Computed values

| crystal | symmetry | system | theory | strain energy [meV atom⁻¹] | uniaxial tensile stress (negative in compression) [GPa] |
|---|---|---|---|---|---|
| stannite copper cadmium germanium selenide | I$\bar{4}$2m, tetragonal | ε = +2.4% along [110], all other strain components zero | PBEsol | 3.724 | 2.508 |